First-principles data

Task: estimate the r2SCAN+rVV10 result for the band of the torsion of OH bonded to Si (2 modes per cell) at the reacting site before the step Hf-O-H* + HfCl4 → Hf-O-HfCl3* + HCl (earlier: HfCl4 binds at O-H and loses Cl as HCl, then H2O replaces the grafted group's Cl with OH, releasing HCl (three times)) on α-cristobalite SiO2(101) surface with 4.9 single silanol groups per nm² (in-plane cell area of 1.6 nm²).
Answer: assigned motion's contribution to the vibrational band 53 %

Q: What does r2SCAN+rVV10 give for the band of the umbrella of CH3 bonded to C (3 modes per cell) at the reacting site after the step Si-H* + Hf(NEtMe)4 → Si-Hf(NEtMe)3* + HNEtMe on H/Si(100)-(2×1) at 1 ML coverage (one H on each dimerized Si) (in-plane cell area of 1.2 nm²) (remark: the product may have lower forms)?
A: The assigned motion's contribution to the vibrational band is 73 %.

Task: estimate the r2SCAN+rVV10 result for the band of the bend of OH bonded to Hf (mixed with the bend of OH bonded to two Hf; the higher in wavenumber of 2 such; one mode per cell) on HfO2 (amorphous, surface OH: 6.7 nm⁻²) (in-plane cell area of 1.2 nm²) (remark: one small patch, and a learned potential made the glass).
Answer: assigned motion's contribution to the vibrational band 58 %

Task: estimate the r2SCAN+rVV10 result for the band of the bend of NH bonded to two Si (the lower in wavenumber of 2 such; 2 modes per cell) at the reacting site before the step N-H* + MoCl5 → N-MoCl4* + HCl on β-Si3N4(0001) with 6.0 NH2 and 6.0 NH per nm² (1.5 nm² cell).
Answer: assigned motion's contribution to the vibrational band 76 %